Relaxed structures from a DFT study of these cases:
- Co(CO)3(NO) adsorbed on bare Ru(0001)
- the reaction Co(CO)3(NO) → Co(CO)2(NO)* + CO* on bare Ru(0001)
- the reaction Co(CO)3(NO) → Co(CO)3* + NO* on bare Ru(0001)

They can include metastable forms and reference structures, such as a clean host or a free molecule. Learned potentials proposed many of the starting structures, and made any amorphous part.

A slab (C3CoNO4Ru64), relaxed in r2SCAN+rVV10 with the first 32 atoms held:
73
Lattice="10.788 0 0 -5.394 9.3427 0 0 0 25" pbc="T T F"
Ru 0 1.557 6
Ru 2.697 1.557 6
Ru 5.394 1.557 6
Ru 8.091 1.557 6
Ru -1.348 3.893 6
Ru 1.348 3.893 6
Ru 4.045 3.893 6
Ru 6.743 3.893 6
Ru -2.697 6.228 6
Ru 0 6.228 6
Ru 2.697 6.228 6
Ru 5.394 6.228 6
Ru -4.045 8.564 6
Ru -1.348 8.564 6
Ru 1.348 8.564 6
Ru 4.045 8.564 6
Ru 1.348 0.779 8.126
Ru 4.045 0.779 8.126
Ru 6.743 0.779 8.126
Ru 9.44 0.779 8.126
Ru 0 3.114 8.126
Ru 2.697 3.114 8.126
Ru 5.394 3.114 8.126
Ru 8.091 3.114 8.126
Ru -1.348 5.45 8.126
Ru 1.348 5.45 8.126
Ru 4.045 5.45 8.126
Ru 6.743 5.45 8.126
Ru -2.697 7.786 8.126
Ru 0 7.786 8.126
Ru 2.697 7.786 8.126
Ru 5.394 7.786 8.126
Ru 8.087 1.565 10.244
Ru 2.688 6.21 10.232
Ru 5.397 6.215 10.224
Ru -4.032 8.574 10.23
Ru 1.341 8.576 10.24
Ru 4.037 8.567 10.239
Ru -0.013 1.559 10.26
Ru 2.704 1.564 10.254
Ru 5.387 1.559 10.265
Ru -1.352 3.887 10.257
Ru 1.342 3.89 10.255
Ru 4.045 3.907 10.26
Ru 6.744 3.899 10.258
Ru -2.711 6.223 10.262
Ru 0.001 6.234 10.251
Ru -1.346 8.57 10.251
Ru 1.383 0.8 12.322
Ru 4.033 0.787 12.293
Ru 6.712 0.804 12.338
Ru -0.016 3.15 12.298
Ru 5.386 3.102 12.294
Ru 8.105 3.135 12.3
Ru 2.72 3.159 12.293
Ru 1.327 5.434 12.298
Ru -1.348 5.451 12.295
Ru -2.658 7.785 12.283
Ru -0.039 7.769 12.284
Ru 2.623 7.781 12.339
Ru 5.395 7.812 12.3
Ru 9.457 0.792 12.414
Ru 6.766 5.424 12.384
Ru 3.987 5.478 12.387
N 4.952 6.549 13.822
C -0.083 0.258 14.015
C 2.391 8.834 14.071
O 6.047 5.969 14.274
Co 4.132 8.235 14.38
O 6.915 0.197 14.539
O 0.908 0.767 14.514
C 4.204 8.266 16.129
O 4.266 8.303 17.268

A slab (C3CoNO4Ru64), relaxed in r2SCAN+rVV10 with the first 32 atoms held:
73
Lattice="10.788 0 0 -5.394 9.3427 0 0 0 25" pbc="T T F"
Ru 0 1.557 6
Ru 2.697 1.557 6
Ru 5.394 1.557 6
Ru 8.091 1.557 6
Ru -1.348 3.893 6
Ru 1.348 3.893 6
Ru 4.045 3.893 6
Ru 6.743 3.893 6
Ru -2.697 6.228 6
Ru 0 6.228 6
Ru 2.697 6.228 6
Ru 5.394 6.228 6
Ru -4.045 8.564 6
Ru -1.348 8.564 6
Ru 1.348 8.564 6
Ru 4.045 8.564 6
Ru 1.348 0.779 8.126
Ru 4.045 0.779 8.126
Ru 6.743 0.779 8.126
Ru 9.44 0.779 8.126
Ru 0 3.114 8.126
Ru 2.697 3.114 8.126
Ru 5.394 3.114 8.126
Ru 8.091 3.114 8.126
Ru -1.348 5.45 8.126
Ru 1.348 5.45 8.126
Ru 4.045 5.45 8.126
Ru 6.743 5.45 8.126
Ru -2.697 7.786 8.126
Ru 0 7.786 8.126
Ru 2.697 7.786 8.126
Ru 5.394 7.786 8.126
Ru -1.342 3.876 10.231
Ru 1.341 3.907 10.249
Ru 4.036 3.899 10.246
Ru 6.74 3.893 10.247
Ru -0.005 6.231 10.218
Ru -1.361 8.577 10.222
Ru 1.366 8.564 10.222
Ru -0.008 1.554 10.264
Ru 2.697 1.561 10.267
Ru 5.385 1.559 10.253
Ru 8.086 1.562 10.264
Ru -2.706 6.229 10.259
Ru 2.684 6.227 10.251
Ru 5.389 6.228 10.271
Ru -4.039 8.559 10.258
Ru 4.049 8.567 10.26
Ru 1.315 0.801 12.299
Ru 6.755 0.788 12.287
Ru 9.43 0.767 12.301
Ru 0.014 3.076 12.296
Ru 2.693 3.11 12.296
Ru 5.388 3.124 12.293
Ru 8.075 3.083 12.297
Ru -1.398 5.368 12.332
Ru 4.057 5.456 12.303
Ru 6.697 5.454 12.301
Ru 0.027 7.785 12.279
Ru 2.701 7.801 12.296
Ru 5.409 7.785 12.304
Ru 4.041 0.825 12.356
Ru -2.714 7.744 12.393
Ru 1.353 5.457 12.551
N -1.262 8.141 13.803
O 4.102 0.015 14.29
C -1.662 5.129 14.377
C 1.797 5.217 14.355
Co -0.504 6.568 14.377
O -2.279 4.421 15.084
O 2.185 4.997 15.422
C -0.264 6.779 16.103
O -0.112 6.922 17.225

A slab (C3CoNO4Ru64), relaxed in r2SCAN+rVV10 with the first 32 atoms held:
73
Lattice="10.788 0 0 -5.394 9.3427 0 0 0 25" pbc="T T F"
Ru 0 1.557 6
Ru 2.697 1.557 6
Ru 5.394 1.557 6
Ru 8.091 1.557 6
Ru -1.348 3.893 6
Ru 1.348 3.893 6
Ru 4.045 3.893 6
Ru 6.743 3.893 6
Ru -2.697 6.228 6
Ru 0 6.228 6
Ru 2.697 6.228 6
Ru 5.394 6.228 6
Ru -4.045 8.564 6
Ru -1.348 8.564 6
Ru 1.348 8.564 6
Ru 4.045 8.564 6
Ru 1.348 0.779 8.126
Ru 4.045 0.779 8.126
Ru 6.743 0.779 8.126
Ru 9.44 0.779 8.126
Ru 0 3.114 8.126
Ru 2.697 3.114 8.126
Ru 5.394 3.114 8.126
Ru 8.091 3.114 8.126
Ru -1.348 5.45 8.126
Ru 1.348 5.45 8.126
Ru 4.045 5.45 8.126
Ru 6.743 5.45 8.126
Ru -2.697 7.786 8.126
Ru 0 7.786 8.126
Ru 2.697 7.786 8.126
Ru 5.394 7.786 8.126
Ru -0.003 1.562 10.238
Ru 2.707 1.55 10.218
Ru -1.351 3.895 10.249
Ru 1.342 3.893 10.237
Ru 4.046 3.896 10.239
Ru -4.048 8.561 10.24
Ru 1.346 8.566 10.249
Ru 5.383 1.558 10.256
Ru 8.097 1.558 10.255
Ru 6.739 3.891 10.265
Ru -2.697 6.232 10.266
Ru 0.002 6.223 10.255
Ru 2.689 6.225 10.253
Ru 5.385 6.233 10.269
Ru -1.355 8.574 10.256
Ru 4.045 8.573 10.254
Ru 4.073 0.763 12.305
Ru 6.738 0.782 12.297
Ru 9.394 0.766 12.298
Ru 5.409 3.112 12.295
Ru 8.06 3.114 12.296
Ru -1.364 5.476 12.296
Ru 1.336 5.495 12.297
Ru 4.054 5.47 12.297
Ru 6.739 5.452 12.297
Ru -2.688 7.774 12.296
Ru -0.005 7.789 12.297
Ru 2.689 7.791 12.295
Ru 5.382 7.768 12.296
Ru 1.35 0.742 12.411
Ru -0.061 3.149 12.444
Ru 2.728 3.132 12.404
C 1.095 0.294 14.293
C 2.974 3.594 14.289
Co 1.392 2.322 14.43
N -0.143 3.198 14.405
O 3.527 4.201 15.128
O -4.532 8.868 15.148
O -0.892 3.625 15.223
C 1.624 2.189 16.173
O 1.789 2.1 17.297

A slab (C3CoNO4Ru64), relaxed in r2SCAN+rVV10 with the first 32 atoms held:
73
Lattice="10.788 0 0 -5.394 9.3427 0 0 0 25" pbc="T T F"
Ru 0 1.557 6
Ru 2.697 1.557 6
Ru 5.394 1.557 6
Ru 8.091 1.557 6
Ru -1.348 3.893 6
Ru 1.348 3.893 6
Ru 4.045 3.893 6
Ru 6.743 3.893 6
Ru -2.697 6.228 6
Ru 0 6.228 6
Ru 2.697 6.228 6
Ru 5.394 6.228 6
Ru -4.045 8.564 6
Ru -1.348 8.564 6
Ru 1.348 8.564 6
Ru 4.045 8.564 6
Ru 1.348 0.779 8.126
Ru 4.045 0.779 8.126
Ru 6.743 0.779 8.126
Ru 9.44 0.779 8.126
Ru 0 3.114 8.126
Ru 2.697 3.114 8.126
Ru 5.394 3.114 8.126
Ru 8.091 3.114 8.126
Ru -1.348 5.45 8.126
Ru 1.348 5.45 8.126
Ru 4.045 5.45 8.126
Ru 6.743 5.45 8.126
Ru -2.697 7.786 8.126
Ru 0 7.786 8.126
Ru 2.697 7.786 8.126
Ru 5.394 7.786 8.126
Ru 5.392 1.554 10.244
Ru -1.348 3.895 10.243
Ru 1.344 3.897 10.245
Ru 4.04 3.896 10.245
Ru 6.744 3.895 10.245
Ru -2.693 6.229 10.248
Ru -0.002 6.234 10.212
Ru 2.688 6.228 10.249
Ru -0.003 1.555 10.258
Ru 2.7 1.561 10.269
Ru 8.084 1.561 10.268
Ru 5.392 6.224 10.27
Ru -4.049 8.567 10.259
Ru -1.344 8.562 10.252
Ru 1.34 8.562 10.251
Ru 4.046 8.567 10.26
Ru 1.349 0.782 12.299
Ru 4.027 0.807 12.298
Ru 6.755 0.806 12.297
Ru 9.433 0.781 12.299
Ru -0.005 3.082 12.297
Ru 2.701 3.092 12.295
Ru 5.39 3.115 12.297
Ru 8.082 3.094 12.293
Ru 4.065 5.459 12.297
Ru 6.715 5.458 12.3
Ru -2.735 7.812 12.293
Ru 2.727 7.808 12.294
Ru 5.389 7.784 12.299
Ru -1.397 5.413 12.391
Ru 1.391 5.414 12.415
Ru -0.001 7.853 12.427
C 1.8 5.289 14.32
C -1.843 5.417 14.312
Co -0.028 6.221 14.41
N -0.021 7.993 14.379
O -2.658 5.181 15.125
O 2.528 4.977 15.183
O -0.032 8.876 15.176
C -0.02 5.976 16.156
O -0.019 5.813 17.283

A slab (C3CoNO4Ru64), relaxed in r2SCAN+rVV10 with the first 32 atoms held:
73
Lattice="10.788 0 0 -5.394 9.3427 0 0 0 25" pbc="T T F"
Ru 0 1.557 6
Ru 2.697 1.557 6
Ru 5.394 1.557 6
Ru 8.091 1.557 6
Ru -1.348 3.893 6
Ru 1.348 3.893 6
Ru 4.045 3.893 6
Ru 6.743 3.893 6
Ru -2.697 6.228 6
Ru 0 6.228 6
Ru 2.697 6.228 6
Ru 5.394 6.228 6
Ru -4.045 8.564 6
Ru -1.348 8.564 6
Ru 1.348 8.564 6
Ru 4.045 8.564 6
Ru 1.348 0.779 8.126
Ru 4.045 0.779 8.126
Ru 6.743 0.779 8.126
Ru 9.44 0.779 8.126
Ru 0 3.114 8.126
Ru 2.697 3.114 8.126
Ru 5.394 3.114 8.126
Ru 8.091 3.114 8.126
Ru -1.348 5.45 8.126
Ru 1.348 5.45 8.126
Ru 4.045 5.45 8.126
Ru 6.743 5.45 8.126
Ru -2.697 7.786 8.126
Ru 0 7.786 8.126
Ru 2.697 7.786 8.126
Ru 5.394 7.786 8.126
Ru 1.344 3.9 10.242
Ru 4.051 3.889 10.25
Ru -0.013 6.236 10.229
Ru 2.704 6.214 10.229
Ru 1.348 8.57 10.241
Ru 4.046 8.568 10.244
Ru 2.698 1.55 10.26
Ru 0.003 1.568 10.253
Ru 5.401 1.566 10.272
Ru 8.082 1.552 10.26
Ru -1.345 3.897 10.254
Ru 6.731 3.896 10.26
Ru -2.706 6.226 10.253
Ru 5.377 6.218 10.263
Ru -4.049 8.573 10.254
Ru -1.35 8.566 10.26
Ru 1.35 0.774 12.288
Ru 4.036 0.771 12.291
Ru 9.47 0.825 12.282
Ru -0.034 3.113 12.291
Ru 2.688 3.085 12.33
Ru 5.421 3.132 12.307
Ru 8.093 3.124 12.299
Ru -1.365 5.438 12.295
Ru 6.775 5.425 12.296
Ru -2.674 7.798 12.285
Ru -0.043 7.766 12.281
Ru 5.433 7.822 12.331
Ru 6.721 0.793 12.368
Ru 1.31 5.446 12.364
Ru 2.693 7.858 12.355
Ru 4.101 5.444 12.462
C 2.186 4.662 14
C 4.502 6.554 14.078
N 2.095 8.172 14.131
Co 2.642 6.452 14.441
O 2.304 3.554 14.503
O 1.535 9.215 14.494
O 5.366 7.255 14.557
C 2.661 6.218 16.178
O 2.691 6.066 17.308

A slab (C3CoNO4Ru64), relaxed in r2SCAN+rVV10 with the first 32 atoms held:
73
Lattice="10.788 0 0 -5.394 9.3427 0 0 0 25" pbc="T T F"
Ru 0 1.557 6
Ru 2.697 1.557 6
Ru 5.394 1.557 6
Ru 8.091 1.557 6
Ru -1.348 3.893 6
Ru 1.348 3.893 6
Ru 4.045 3.893 6
Ru 6.743 3.893 6
Ru -2.697 6.228 6
Ru 0 6.228 6
Ru 2.697 6.228 6
Ru 5.394 6.228 6
Ru -4.045 8.564 6
Ru -1.348 8.564 6
Ru 1.348 8.564 6
Ru 4.045 8.564 6
Ru 1.348 0.779 8.126
Ru 4.045 0.779 8.126
Ru 6.743 0.779 8.126
Ru 9.44 0.779 8.126
Ru 0 3.114 8.126
Ru 2.697 3.114 8.126
Ru 5.394 3.114 8.126
Ru 8.091 3.114 8.126
Ru -1.348 5.45 8.126
Ru 1.348 5.45 8.126
Ru 4.045 5.45 8.126
Ru 6.743 5.45 8.126
Ru -2.697 7.786 8.126
Ru 0 7.786 8.126
Ru 2.697 7.786 8.126
Ru 5.394 7.786 8.126
Ru -0.014 1.556 10.249
Ru 8.095 1.551 10.204
Ru -1.334 3.895 10.228
Ru 6.735 3.895 10.238
Ru -4.056 8.569 10.247
Ru -1.35 8.563 10.246
Ru 1.353 8.562 10.24
Ru 2.693 1.553 10.27
Ru 5.395 1.557 10.258
Ru 1.352 3.896 10.259
Ru 4.045 3.896 10.26
Ru -2.704 6.23 10.252
Ru -0.006 6.235 10.262
Ru 2.696 6.225 10.264
Ru 5.397 6.234 10.275
Ru 4.041 8.578 10.254
Ru 1.364 0.785 12.302
Ru 3.997 0.777 12.301
Ru 0.018 3.135 12.299
Ru 2.696 3.12 12.299
Ru 5.346 3.114 12.31
Ru 8.124 3.156 12.31
Ru 1.341 5.45 12.299
Ru -1.326 5.465 12.283
Ru 4.022 5.461 12.299
Ru 6.727 5.465 12.336
Ru -2.698 7.795 12.294
Ru -0.008 7.758 12.291
Ru 2.694 7.755 12.302
Ru 5.392 7.776 12.302
Ru 6.692 0.736 12.385
Ru 9.445 0.778 12.53
C 7.38 3.711 14.061
C 10.042 0.391 14.26
C 6.139 0.788 14.286
Co 7.726 1.902 14.422
O 6.988 4.713 14.606
O 5.354 0.46 15.099
O 10.446 0.127 15.314
N 8.05 1.855 16.015
O 8.368 1.841 17.118

A slab (C3CoNO4Ru64), relaxed in r2SCAN+rVV10 with the first 32 atoms held:
73
Lattice="10.788 0 0 -5.394 9.3427 0 0 0 25" pbc="T T F"
Ru 0 1.557 6
Ru 2.697 1.557 6
Ru 5.394 1.557 6
Ru 8.091 1.557 6
Ru -1.348 3.893 6
Ru 1.348 3.893 6
Ru 4.045 3.893 6
Ru 6.743 3.893 6
Ru -2.697 6.228 6
Ru 0 6.228 6
Ru 2.697 6.228 6
Ru 5.394 6.228 6
Ru -4.045 8.564 6
Ru -1.348 8.564 6
Ru 1.348 8.564 6
Ru 4.045 8.564 6
Ru 1.348 0.779 8.126
Ru 4.045 0.779 8.126
Ru 6.743 0.779 8.126
Ru 9.44 0.779 8.126
Ru 0 3.114 8.126
Ru 2.697 3.114 8.126
Ru 5.394 3.114 8.126
Ru 8.091 3.114 8.126
Ru -1.348 5.45 8.126
Ru 1.348 5.45 8.126
Ru 4.045 5.45 8.126
Ru 6.743 5.45 8.126
Ru -2.697 7.786 8.126
Ru 0 7.786 8.126
Ru 2.697 7.786 8.126
Ru 5.394 7.786 8.126
Ru 0.003 1.553 10.234
Ru 5.405 1.565 10.235
Ru 8.084 1.561 10.237
Ru -2.698 6.228 10.235
Ru -4.061 8.567 10.232
Ru -1.351 8.572 10.233
Ru 4.053 8.562 10.244
Ru 2.693 1.547 10.255
Ru -1.351 3.891 10.266
Ru 1.351 3.895 10.259
Ru 4.041 3.898 10.255
Ru 6.738 3.897 10.269
Ru -0.01 6.235 10.252
Ru 2.69 6.23 10.254
Ru 5.397 6.239 10.261
Ru 1.352 8.569 10.251
Ru 4.099 0.755 12.3
Ru 6.715 0.789 12.29
Ru 5.394 3.112 12.286
Ru 8.059 3.125 12.3
Ru -0.028 3.158 12.281
Ru 2.685 3.156 12.334
Ru -1.346 5.431 12.292
Ru 6.722 5.423 12.293
Ru 1.326 5.473 12.291
Ru 4.047 5.476 12.292
Ru 0.017 7.785 12.3
Ru 2.686 7.766 12.294
Ru 5.357 7.772 12.304
Ru 9.419 0.78 12.434
Ru 1.327 0.814 12.46
Ru -2.72 7.713 12.479
N 1.947 1.495 14.17
Co 3.025 0.126 14.318
C 9.392 0.801 14.309
C -2.849 7.297 14.311
O 2.182 2.729 14.371
C 4.304 0.612 15.387
O -2.992 6.893 15.394
O 9.394 0.81 15.459
O 5.178 0.972 16.032

A slab (C3CoNO4Ru64), relaxed in r2SCAN+rVV10 with the first 32 atoms held:
73
Lattice="10.788 0 0 -5.394 9.3427 0 0 0 25" pbc="T T F"
Ru 0 1.557 6
Ru 2.697 1.557 6
Ru 5.394 1.557 6
Ru 8.091 1.557 6
Ru -1.348 3.893 6
Ru 1.348 3.893 6
Ru 4.045 3.893 6
Ru 6.743 3.893 6
Ru -2.697 6.228 6
Ru 0 6.228 6
Ru 2.697 6.228 6
Ru 5.394 6.228 6
Ru -4.045 8.564 6
Ru -1.348 8.564 6
Ru 1.348 8.564 6
Ru 4.045 8.564 6
Ru 1.348 0.779 8.126
Ru 4.045 0.779 8.126
Ru 6.743 0.779 8.126
Ru 9.44 0.779 8.126
Ru 0 3.114 8.126
Ru 2.697 3.114 8.126
Ru 5.394 3.114 8.126
Ru 8.091 3.114 8.126
Ru -1.348 5.45 8.126
Ru 1.348 5.45 8.126
Ru 4.045 5.45 8.126
Ru 6.743 5.45 8.126
Ru -2.697 7.786 8.126
Ru 0 7.786 8.126
Ru 2.697 7.786 8.126
Ru 5.394 7.786 8.126
Ru -0.003 1.554 10.227
Ru -1.349 3.863 10.234
Ru 4.043 3.892 10.233
Ru 6.735 3.895 10.25
Ru -2.719 6.233 10.24
Ru -0.002 6.227 10.243
Ru 2.693 6.238 10.239
Ru 5.395 6.23 10.237
Ru -1.358 8.574 10.231
Ru 1.359 8.573 10.247
Ru 2.692 1.557 10.262
Ru 5.382 1.56 10.267
Ru 8.1 1.559 10.263
Ru 1.348 3.9 10.256
Ru -4.043 8.562 10.267
Ru 4.046 8.551 10.256
Ru 1.312 0.826 12.294
Ru 6.771 0.809 12.289
Ru 9.436 0.768 12.302
Ru 2.707 3.097 12.295
Ru 5.393 3.112 12.294
Ru 8.055 3.099 12.308
Ru -1.367 5.423 12.317
Ru 6.742 5.446 12.298
Ru 1.338 5.473 12.322
Ru 0.045 7.751 12.321
Ru 2.69 7.815 12.297
Ru 5.43 7.797 12.303
Ru 4.034 0.826 12.369
Ru 0.012 3.121 12.416
Ru 4.042 5.459 12.431
Ru -2.721 7.724 12.389
N -1.308 8.071 13.798
C -0.438 4.428 13.857
C 3.997 5.488 14.306
O -1.254 9.307 14.267
Co -0.509 6.56 14.463
O -0.376 4.685 15.06
O 3.955 5.511 15.456
C 0.438 7.337 15.725
O 1.121 7.864 16.47
